Computed values

r²SCAN run on scheelite-type hafnium germanate, Pd dopant on a Hf site (Pd(Hf)), 1 out of 8 finished: calculated widest gap near the Fermi level = 2.874 eV, calculated gap between filled and empty levels = 1.394 eV